DFT results

Formula, Symmetry, System, Method, Remark, Result
tin-doped InAs (F-43m) with a dopant concentration of 2.8×10²⁰ atoms/cm³ (1.56% of the indium replaced), -, "periodic impurity array (q = 0), undoped r2SCAN+rVV10 latt. params., w/o SOC", TASK on r2SCAN geometries, not checked against measurements, "carrier group velocity at the Fermi surface divided by that of the pristine host band, corrected for the array's zone folding 0.93; spectral weight retained by the unfolded band at E_F 87 %; Sn-derived fraction of the band at the Fermi level E_F 7.3 %; wavefunction weight of the undoped band on the replaced atom at k_F 0.9 %"
"OH-terminated SiO₂(101) (α-cristobalite, single silanols, 4.9 OH nm⁻²)", -, "etch step (*NH)(*O)2SiF + HF(g) + HF(g) → (*NH)(*O)SiF2 + *OH + HF(g) (HF breaking the Si-O back bond, with a second HF as the proton's relay; NH in place of one of the site's O neighbours), periodic slab with a lateral area of 1.63 nm²", HSE06-D3(BJ)//r2SCAN+rVV10, -, "vacuum-aligned lowest unoccupied level of the product slab, free of gaseous products -1.52 eV"
silicon carbide, "F-43m, No. 216", "recoil event initiated on the carbon sublattice, E_recoil = 29.7 eV, single run, T = 0 K, N = 184 atoms, CN = 4 (Si), PKA direction [-0.08 -1 -0.75], 33° off the PKA→Si bond vector, impact parameter b = 0.5 Å to C 3.0 Å ahead", r2SCAN molecular dynamics, -, PKA displacement magnitude Δr(t = 270.43 fs) 3.45 Å; PKA displacement magnitude Δr(t = 404.94 fs) 3.34 Å
HfCl4 adsorbed on a free monolayer of MoS2, -, "coverage 0.72 per nm², intact", RPBE-D3//r2SCAN+rVV10, not checked against measurements, "E_slab+ads − E_slab − E_ads,free -0.49 eV"
CO adsorbed on N-precovered Ru(0001) with 5.9 N atoms per nm², -, simulation cell of 1.02 nm² in the surface plane, optB88-vdW//rev-vdW-DF2, the same calculation in rev-vdW-DF2 missed its lab check on clean surfaces, chemisorption or physisorption energy (negative if bound) -1.87 eV; coverage-induced change in adsorption energy from the clean surface (positive if weaker) 0.11 eV
scandium-doped wurtzite GaN (33.3% of cation sites), -, "(0001)-oriented film at +1% biaxial strain, single Ga₃₂Sc₁₆N₄₈ special quasirandom structure, monodomain", GGA-PBEsol, not checked against measurements, elastic tensor component C11 265 GPa; elastic tensor component C12 130 GPa; elastic tensor component C13 117 GPa; elastic tensor component C33 199 GPa; elastic tensor component C44 77 GPa
gas-phase dissociation AsMe2Ph⁺ → AsMePh + CH3⁺, -, -, ωB97M-V//ωB97X-D3(BJ), not checked against measurements, energy change on dissociation at 0 K 4.69 eV
free-standing pristine monolayer 1H-WSe2, -, -, r2SCAN+rVV10, -, in-plane lattice constant 3.304 Å
wurtzite GaN with Sc on 12.5% of the cation sites, -, "stress-free, one quasi-random Ga42Sc6N48 cell, single domain", LDA, not checked against measurements, elastic tensor component C11 330 GPa; elastic tensor component C12 141 GPa; elastic tensor component C13 116 GPa; elastic tensor component C33 334 GPa; elastic tensor component C44 86 GPa
CCHCCHCO_ads on nickel (111), -, -, rev-vdW-DF2, -, net QTAIM charge on the adsorbate -1.18 e; work function change upon adsorption at one adsorbate per 0.85 nm² -0.35 eV; maximum harmonic vibrational wavenumber of the adsorbate 2998 1/cm
Σ11 (441)/(-2-25)[1-10] asymmetric tilt grain boundary in CsCl-type NiAl, -, -, r²SCAN, not checked against measurements, excess energy of the grain boundary per unit area 1.075 J/m2; V_exc per unit area 0.36 Å
"Ga-substituted rutile TiO₂ (12-f.u. supercell, 2 Ga_Ti, 1 oxygen vacancy)", -, "most stable configuration found, fully relaxed cell, orthorhombic Pmm2", r2SCAN+rVV10, not checked against measurements, effective number of neighbours coordinating gallium 5; maximum Ga displacement from the ideal position 0.22 Å; maximum O displacement from the ideal position 0.21 Å